| Compound | System | Theory | Remark | Result |
|---|---|---|---|---|
| bare (0001) surface of α-Al2O3 | F atom (bonded to Al of the surface; 2.2 Å above the adsorbate-free surface's top heavy atom) of reacted WF6 (split into F4W (on Al and O) and 2 × F (on Al)), θ = 0.73 nm⁻² | PBEsol ΔSCF on r²SCAN+rVV10 geometries | its lab check passed, but had no case like this; other products may be lower | F 1s BE (vs. E_vac of the adsorbate-free surface, one-point calibration to experiment) 689.01 eV |
| β-Si3N4(0001) with 6.0 NH2 and 6.0 NH per nm² | F atom (bonded to Ti; accepting an H bond from N; one of 2 alike) of intact adsorbed TiF4, coverage 0.67 per nm² | PBEsol ΔSCF on r²SCAN+rVV10 geometries | its lab check passed, but had no case like this | F 1s BE (vs. E_vac of the adsorbate-free surface, one-point calibration to experiment) 689.19 eV |
| bare a-InGaZnO4 surface | F atom (bonded to C; F-C 1.35 Å; one of 5 alike) of intact adsorbed hexafluorobutadiene, θ = 0.86 nm⁻² | PBEsol ΔSCF on r²SCAN+rVV10 geometries | its lab check passed, but had no case like this; one small patch, and a learned potential made the glass; a bond of the surface opens | F 1s BE (vs. E_vac of the adsorbate-free surface, one-point calibration to experiment) 692.44 eV |
| SiO2 on the polar faces of 4H-SiC (model 2) | added F atom (bonded to 1 Si at 1.59 Å; 0.7 Å into the amorphous SiO2 from the interface at the Si face (0001) of 4H-SiC) at a Si dangling bond (backed by three C) with added F (charge 0; 0.1 Å into the 4H-SiC from the interface at the Si face (0001) of 4H-SiC) in a stack | r²SCAN ΔSCF on HSE06 geometries | atoms' shifts narrowly missed their lab check; one small model of the interface | E_B(F 1s) relative to E_VBM(4H-SiC), calibrated to one measured peak 684.60 eV |
| clean (001)-oriented monoclinic HfO2 surface | F atom (in F5W; bonded to W, and to 2 Hf of the surface) of reacted WF6 (split into F5OW (with O from the slab, on Hf) and F (on Hf)), θ = 0.95 nm⁻² | HSE06 ΔSCF on r²SCAN+rVV10 geometries | its lab check passed, but had no case like this; the surface is metastable, as it has a lower form; other products may be lower | F 1s BE (vs. E_vac of the adsorbate-free surface, one-point calibration to experiment) 692.49 eV |
| uncovered (111) face of iridium | F atom (bonded to C; one of 3 alike) of intact adsorbed CF3COOH, θ = 0.98 nm⁻² | RPBE ΔSCF on r²SCAN+rVV10 geometries | its lab check passed, but had no case like this | binding energy of the F 1s photoemission line (zero at the Fermi level, calibrated using one measured line) 686.88 eV |
| bare, distorted (100) surface of cubic TaN | F atom (bonded to Ta of the surface) of reacted HF (split into F (on Ta) and H (on Ta)), θ = 0.65 nm⁻² | r²SCAN ΔSCF on r²SCAN+rVV10 geometries | its lab check passed, but had no case like this; the thin slab distorts; the surface is metastable, as it has a lower form; the slab is probably too thin, so it may be 0.4 eV off; other products may be lower | binding energy of the F 1s photoemission line (zero at the Fermi level, calibrated using one measured line) 684.29 eV |
| gaseous titanium tetrafluoride (TiF4) | F atom (bonded to Ti; one of 4 alike), one molecule in free space | PBEsol ΔSCF on r²SCAN+rVV10 geometries | - | F 1s BE (vs. E_vac, one-point calibration to experiment) 692.81 eV; F 1s binding energy shift relative to F bonded to H in gas-phase HF -1.50 eV |
| clean (-111)-oriented monoclinic ZrO2 surface | F atom (bonded to 2 Zr of the surface) of reacted SiF4 (split into F3Si (on O and Zr) and F (on Zr)), θ = 0.75 nm⁻² | r²SCAN ΔSCF on r²SCAN+rVV10 geometries | its lab check passed, but had no case like this; other products may be lower | F 1s BE (vs. E_vac of the adsorbate-free surface, one-point calibration to experiment) 689.13 eV |
| gaseous hexafluorobutadiene (C4F6) | F atom (bonded to C; F-C 1.35 Å; one of 2 alike), one molecule in free space | RPBE ΔSCF on r²SCAN+rVV10 geometries | - | F 1s BE (vs. E_vac, one-point calibration to experiment) 693.52 eV; F 1s binding energy shift relative to F bonded to H in gas-phase HF -0.79 eV |
| Si4O5N2 on Si(001) | added F atom (bonded to 1 Si at 1.64 Å; 0.9 Å into the Si from the interface) at a Si dangling bond (backed by three Si, a centre of the Pb family) with added F (charge 0; 0.9 Å into the Si from the interface) in a stack | PBEsol ΔSCF on HSE06 geometries | atoms' shifts narrowly missed their lab check; one small model of the interface | F 1s binding energy relative to the Si valence band maximum, calibrated to one experimental peak 685.29 eV |
| clean TiN(100) | F atom (bonded to Hf, and to Ti of the surface; one of 4 alike) of intact adsorbed HfF4, θ = 0.86 nm⁻² | RPBE ΔSCF on r²SCAN+rVV10 geometries | its lab check passed, but had no case like this | binding energy of the F 1s photoemission line (zero at the Fermi level, calibrated using one measured line) 685.70 eV |
| amorphous SiO2 with 2.1 OSiMe3 and 2.1 OH per nm² | F atom (bonded to Si of the surface) of reacted MoF6 (split into CH3F5Mo (with CH3 from the slab, with no bond to the surface) and F (on Si)), θ = 0.69 nm⁻² | r²SCAN ΔSCF on r²SCAN+rVV10 geometries | its lab check passed, but had no case like this; one small patch, and a learned potential made the glass; the surface is metastable, as it has a lower form; other products may be lower | F 1s BE (vs. E_vac of the adsorbate-free surface, one-point calibration to experiment) 691.64 eV |
| uncovered (111) face of copper | F atom (bonded to 2 Cu of the surface) of intact adsorbed IF5, θ = 1.14 nm⁻² | r²SCAN ΔSCF on r²SCAN+rVV10 geometries | its lab check passed, but had no case like this; partly dissociated, with a bond stretched by over 18% | binding energy of the F 1s photoemission line (zero at the Fermi level, calibrated using one measured line) 683.00 eV |
| uncovered (110) face of tungsten | F atom (in C4F3; bonded to C; one of 3 alike) of reacted hexafluorobutadiene (split into 3 × F (on W) and C4F3 (on W)), θ = 0.88 nm⁻² | PBEsol ΔSCF on r²SCAN+rVV10 geometries | its lab check passed, but had no case like this; other products may be lower | binding energy of the F 1s photoemission line (zero at the Fermi level, calibrated using one measured line) 685.64 eV |
| clean RuAl(110) | F atom (bonded to 2 Al of the surface) of reacted SF6 (split into F3S (on Ru), 2 × F (on Al and Ru) and F (on Al)), θ = 1.00 nm⁻² | r²SCAN ΔSCF on r²SCAN+rVV10 geometries | its lab check passed, but had no case like this; other products may be lower | binding energy of the F 1s photoemission line (zero at the Fermi level, calibrated using one measured line) 684.78 eV |
| pristine (001) facet of C54-type TiSi2 | F atom (in F4Mo; bonded to Mo, and to Ti of the surface; one of 2 alike) of reacted MoF6 (split into F4Mo (on Si and Ti) and 2 × F (on Ti)), θ = 0.64 nm⁻² | PBEsol ΔSCF on r²SCAN+rVV10 geometries | its lab check passed, but had no case like this; the thin slab distorts; the surface is metastable, as it has a lower form; other products may be lower | binding energy of the F 1s photoemission line (zero at the Fermi level, calibrated using one measured line) 684.93 eV |
| AlN(10-10), with one F on each top Al and one H on each top N | surface F atom (bonded to Al, and to Hf of the adsorbate; level with the adsorbate-free surface's top heavy atom; one of 2 alike) beside intact adsorbed HfCl4, θ = 1.08 nm⁻² | PBEsol ΔSCF on r²SCAN+rVV10 geometries | its lab check passed, but had no case like this | F 1s BE (vs. E_vac of the adsorbate-free surface, one-point calibration to experiment) 692.18 eV |
| Ru(0001), with a quarter layer of O in hcp hollows (2×2) | F atom (bonded to Ru of the surface; one of 2 alike) of reacted SF6 (split into F3S (with no bond to the surface) and 3 × F (on Ru)), coverage 0.99 per nm² | PBEsol ΔSCF on r²SCAN+rVV10 geometries | its lab check passed, but had no case like this; other products may be lower | binding energy of the F 1s photoemission line (zero at the Fermi level, calibrated using one measured line) 683.11 eV |
| structural model 3 of SiO2 on (001)-oriented Si | added F atom (bonded to 1 Si at 1.58 Å; 4.1 Å into the amorphous SiO2 from the interface) at a Si dangling bond (backed by three O) with added F (charge 0; 3.9 Å into the amorphous SiO2 from the interface) in a stack | r²SCAN ΔSCF on HSE06 geometries | atoms' shifts narrowly missed their lab check; one small model of the interface | F 1s binding energy relative to the Si valence band maximum, calibrated to one experimental peak 686.73 eV |
| clean NiAl(110) | F atom (in C4F4; bonded to C; F-C 1.31 Å; one of 2 alike) of reacted hexafluorobutadiene (split into 2 × F (on Al) and C4F4 (on Al and Ni)), θ = 1.08 nm⁻² | PBEsol ΔSCF on r²SCAN+rVV10 geometries | its lab check passed, but had no case like this; other products may be lower | binding energy of the F 1s photoemission line (zero at the Fermi level, calibrated using one measured line) 687.46 eV |
| H-covered Si(100)-p(2×1) with all dimers doubly occupied (one H per dimer Si) | F atom (bonded to Si of the surface; one of 2 alike) of reacted SF6 (split into F4S (with no bond to the surface) and 2 × F (on Si)), θ = 0.85 nm⁻² | HSE06 ΔSCF on r²SCAN+rVV10 geometries | its lab check passed, but had no case like this; other products may be lower | F 1s BE (vs. E_vac of the adsorbate-free surface, one-point calibration to experiment) 690.66 eV |
| bare NiSi(010), in the setting Pnma, whose b is the shortest axis | F atom (bonded to W, and to Ni of the surface) of intact adsorbed WF6, coverage 0.89 per nm² | RPBE ΔSCF on r²SCAN+rVV10 geometries | its lab check passed, but had no case like this; the thin slab distorts; the surface is metastable, as it has a lower form; partly dissociated, with a bond stretched by over 18%; at best metastable, as a reacted form is lower | binding energy of the F 1s photoemission line (zero at the Fermi level, calibrated using one measured line) 684.64 eV |
| uncovered (0001) face of cobalt | F atom (in F4S; bonded to S; F-S 1.62 Å) of reacted SF6 (split into F4S (on Co) and 2 × F (on Co)), θ = 1.19 nm⁻² | r²SCAN ΔSCF on r²SCAN+rVV10 geometries | its lab check passed, but had no case like this; other products may be lower | binding energy of the F 1s photoemission line (zero at the Fermi level, calibrated using one measured line) 686.52 eV |